[r²SCAN+rVV10] orthorhombic Mo1 Ti1 V2 in Immm, (010) surface: work function = 4.7 eV
[r2SCAN] tetragonal Ru1 Ti2 in I4/mmm, (105) surface: work function = 4.1 eV